With BEEF-vdW, we obtain for ordered Ga$_{0.5}$Al$_{0.5}$As$_{0.25}$Sb$_{0.75}$ (space group Fmm2, #42) an enthalpy of formation of -0.2 eV atom⁻¹.
With DFT-r2SCAN, we obtain for NbAu$_{7}$ (space group Fm$\bar{3}$m, #225) an enthalpy of formation of 0.2 eV atom⁻¹.
With DFT-r2SCAN, we obtain for manganese carbonate (space group P2/c, #13) (spins up-up-down) a net spin moment of 0.3 μB per atom.
With PET-MAD-S 1.6 (machine-learned potential), we obtain for ordered Al$_{0.2}$Sc$_{0.8}$N (space group I4/m, #87) a B$_{0}$ of 208 GPa.